First-principles data

With BLYP, we obtain for sodium hafnium fluoride (Na₂HfF₆) (P6̄2m, no. 189) an average electron effective mass of 0.60 m0.

With GFN1-xTB (tight binding), we obtain for indium phosphide (In₃P₂) (R3̄m, no. 166) a V/N of 22 Å3/atom.

With DFT (PBEsol), we obtain for Nb₆C₃N (R3, no. 146) a V/N of 13 Å3/atom.

With r2SCAN meta-GGA, we obtain for C49 ZrSi₂ (+3% [100] uniaxial strain, lateral dimensions fixed) (remark: without LO-TO splitting) an ω_max(Γ) of 434 cm-1.